Within r2SCAN, Ca2O2F2 [C2/m] is found to have a highest polar longitudinal optical phonon frequency of 506 cm-1.

Within r2SCAN and r2SCAN+rVV10, cubic thallium monoiodide is found to have a highest polar longitudinal optical phonon frequency of 88 cm-1.